First-principles data

| compound | space group | case | functional | remark | result |
|---|---|---|---|---|---|
| BiTeO4 | C2, No. 5 | Sn_Bi (site 3 of 3), 1 out of 4 | GGA-PBEsol | - | lattice constant a 12.62 Å; lattice constant b 5.609 Å; lattice constant c 10.58 Å; mean distance from the doped site to its 5 nearest neighbours 2.090 Å; change in volume per atom 0.948 % |
| VCrMnGe | F-43m, No. 216 | - | MACE-MPA-0 (machine-learned potential) | without LO-TO splitting | highest zone-center phonon frequency 252 cm⁻¹ |
| Sc2Rh5CuB2 | P4/mbm, No. 127 | Fe_Cu, 1 out of 4 | r2SCAN+rVV10 | - | density of states within about 0.4 eV of the Fermi level 0.429 states/eV per atom; spin polarisation near the Fermi level 0.33 %; net spin moment of the cell 4.527 μB; largest spin moment on one atom 3.411 μB |
| Zr6AlTe2 | P31m, No. 157 | Br_Te, 1 out of 6 | r2SCAN+SOC | - | substitution energy 1.7 eV |
| CsKNa2Te2 | P-3m1 | (10-10) surface, 13.9 Å film | AM05 | - | ionization potential 3.7 eV |
| Ba3Pd2Cu2(010) surface | C2/m, No. 12 | 10.9 Å thick | vdW-DF2 | - | work function 3.0 eV |
| Ag5Al | P4/mmm, No. 123 | neutral Vac_Ag (site 2 of 3), silver-rich, 24 atoms/cell | mBEEF | doubtful: it includes the strain energy of another functional's geometry | formation energy 0.8 eV |
| MnCo2Ni5 | Fmm2, No. 42 | - | r²SCAN | - | volume 11 Å³ per atom |
| Al2Te2ClI | Cm, No. 8 | neutral Vac_Cl, 36-atom supercell | MS0 | - | net spin moment of the cell 0.999 μB; largest spin moment on one atom 0.187 μB |
| Sc5HfZn6 | - | slab model of the (010) surface, film thickness ~14 Å, {110}-oriented with respect to the parent cubic axes, Zr in place of the outermost Sc | GGA-PBEsol | - | work function 4.1 eV |
| TaSi6C7 | R3m, No. 160 | - | mBEEF | doubtful: the average over energy may be far from the value at the Fermi level itself, and can even change the other way | density of states within about 0.4 eV of the Fermi level 0.139 states/eV per atom |
| MgV2Cl6 | C2/m, No. 12 | freestanding sheet, thickness of 2 layers | LDA | not the ground state | mean electron effective mass 1.72 electron masses |